According to r2SCAN+U, Li3VO4 in I-42m has a formation energy of -2.48 eV/atom. At the r2SCAN meta-GGA level, the (10-2) Li2Al4NbVN8 surface in P21 (remark: may be polar) shows a surface energy of 1.90 J/m2.